compound & symmetry & system & functional & remark & result \\
\hline
intermediate in the aqueous oxidation of the Si-C bond of Si(OH)2F-CH3 (a cluster model of a low-k organosilicate) by H2SO5 & - & 3 further explicit waters, etchant at 1 mol/L, its parts already together, multistep oxidation; at this point: adduct & B3LYP-D4/C-PCM & - & internuclear distance of the scissile Si–C bond to the leaving group 1.857 Å \\
single Nb atom adsorbed on Fe(100) & - & - & transition-state theory on r2SCAN+rVV10 with RPBE's prefactor & this method missed its lab check on barriers; functionals disagree on its spin & jump rate per path along the easiest diffusion direction at 25 °C 2500 s⁻¹; jump rate per path along the easiest diffusion direction at 100 °C 150000 s⁻¹; jump rate per path along the easiest diffusion direction at 250 °C 1.5e+07 s⁻¹; jump rate per path along the easiest diffusion direction at 400 °C 2e+08 s⁻¹ \\
[Ga(C2H8N2)2(H2O)2]3+ + C2H8N2 = [Ga(C2H8N2)3]3+ + 2 H2O (aqueous) & - & ligand, in any protonation state: ethylenediamine & PBE0-D3(BJ)/SMD//B3LYP-D4 with no outer waters & the same calculation in ωB97M-V/SMD missed its lab check; the method's mean absolute error on like measurements is 10.0 log units & log K for binding at 25 °C 15.8 \\
SiH2N(CH3)2–H bond-breaking step SiH3N(CH3)2* → SiH2N(CH3)2* + H* on Si-terminated TaSi2(10-12) with 3.9 N(CH3)2 nm⁻² preadsorbed & - & in-plane cell area 1.53 nm² & rev-vdW-DF2 & this method missed its lab check on clean surfaces' barriers; the layer rearranges into a higher form than its reference, and a lower one may exist; any barrier to entering the layer is left out; no saddle, as the path falls straight to the products; the top lies below the separated reactants or products & Ea,app along the proposed path (gas-phase reactant as reference) -0.40 eV \\
CaF2 & Fm-3m & Ga_i diffusion, path: the lowest for long-range travel, charge +1 & r2SCAN & a rival form or path lies close; not checked against measurements & migration volume ΔVm = ∂Em/∂P 10.3 Å³; dE_m/dε for in-plane biaxial strain, (001) plane (ε > 0 in tension, min. over orientations) -112 meV/%; rate of change of the diffusion barrier with equibiaxial tensile strain in the (001) plane, highest value over orientations -59 meV/%; minimum strain derivative of the migration barrier over orientations, uniaxial stress along [110] (tensile strain positive) -66 meV/%; upper limit over orientations of the slope of hopping barrier versus tensile strain, uniaxial loading along [110] 26 meV/% \\
amorphous gallium-zinc oxide (5:1 Ga:Zn) & - & Ga atom (bonded to 4 O; to 5 O without the defect; 3.37 Å from the defect) at an O vacancy with one H 2.9 Å away (charge -1; as H on metal; the missing O was bonded to 3 Ga; the metals nearest to the vacant site are Ga at 1.6 Å, Ga at 1.6 Å, Ga at 2.1 Å, Ga at 3.4 Å and Ga at 3.4 Å) & r2SCAN & not checked against measurements; a learned potential made the glass; metals trap two of the electrons; without the cell's charged background, about 0.2 eV higher per unit of positive charge; with the core hole its sign may differ & initial-state chemical shift of the Ga 1s binding energy from its mean in the defect-free film 0.16 eV; defect-induced initial-state shift in the Ga 1s binding energy of the same atom 0.10 eV \\
Si4O5N2 on Si(001) & - & N vacancy (charge 0; spin moment 1 μB; 0.4 Å into the amorphous Si4O5N2 from the interface; nearest its centre are Si at 1.4 Å, Si at 1.5 Å and Si at 2.0 Å) in a stack & PBEsol on HSE06 geometries & atoms' shifts narrowly missed their lab check; one small model of the interface & defect-induced Si 2p BE shift in the initial-state approximation (one atom, 1.4 Å from the defect center) 0.18 eV; defect-induced Si 2p BE shift in the initial-state approximation (one atom, 1.5 Å from the defect center) 0.15 eV; defect-induced Si 2p BE shift in the initial-state approximation (one atom, 2.0 Å from the defect center) -0.36 eV; defect-induced O 1s BE shift in the initial-state approximation (one atom, 2.3 Å from the defect center) 0.20 eV; defect-induced N 1s BE shift in the initial-state approximation (one atom, 2.3 Å from the defect center) 0.29 eV; defect-induced O 1s BE shift in the initial-state approximation (one atom, 2.6 Å from the defect center) 0.02 eV \\
GeO2 on Ge(001) & - & Ge atom (bonded to 1 O at 1.79 Å and 3 Ge at 2.44 to 2.67 Å; 1.6 Å from the defect's centre; 1.5 Å into the Ge from the interface) at an O vacancy (charge 0; 0.9 Å into the Ge from the interface) in a stack & PBEsol ΔSCF on HSE06 geometries & atoms' shifts narrowly missed their lab check; one small model of the interface & BE(Ge 2p) − mean BE(Ge 2p inside defect-free Ge) 0.36 eV; Ge 2p initial-state shift with respect to the average binding energy in the interior of the germanium without the defect 0.16 eV; final-state component of the Ge 2p CLS (vs. defect-free Ge interior average) 0.20 eV \\
tetragonal SrTiO3(001) surface with TiO2 termination, bare to begin with, plus 14.9 adsorbed HCl per nm² & - & surface area of 1.21 nm² per cell & r2SCAN+rVV10 & a rebuilt layer, which a real surface needn't reach & mean net Bader charge before modification, lifted surface O atoms bonded to 1 added H atoms -1.26 e; mean Bader charge on the modified surface, lifted O bonded to 1 added H -1.27 e; mean length of the intact back bonds to Sr, Ti before the modification (lifted surface O bonded to 1 H of the added atoms) 2.064 Å; mean length of the intact back bonds to Sr, Ti after the modification (lifted surface O bonded to 1 H of the added atoms) 2.140 Å \\
GaAlAs2 (space group P-4m2) in which S replaces 1.56% of the As atoms (3.4×10²⁰ cm⁻³) & - & ordered alloy supercell, periodic charge-neutral doping, pristine r2SCAN lattice constants, SOC not included & r2SCAN & the same calculation in HSE06 missed its lab check; the sampled k-points may miss some valleys & blue shift of the absorption edge of the undoped host at the same electron concentration in jellium 0.309 eV; conductivity effective mass of the undoped host with an equal electron concentration in jellium 0.276 mₑ; unscreened Drude plasma energy with the dopants replaced by jellium at the same free-electron density 1.31 eV \\
an intermediate of the gas-phase protolysis Pt(CH3)2CpI + HI → Pt(CH3)CpI2 + CH4 & - & singlet, whose only reacting bonds are the old Pt-C and the new H-C & r2SCAN-D4//ωB97X-D3(BJ) & not checked against measurements & enthalpy relative to the separated reactants at 298 K 94.0 kJ mol⁻¹ \\
HCOOH* → HCOO* + H* on Rh(211) with 1.7 hfac ligands per nm² preadsorbed & - & 1.78 nm² cell, hfac: hexafluoroacetylacetonate & rev-vdW-DF2 & not checked against measurements; the layer has a lower arrangement that the search missed; the search may have missed a lower arrangement of the layer & ΔE_rxn (species adsorbed separately) -0.71 eV \\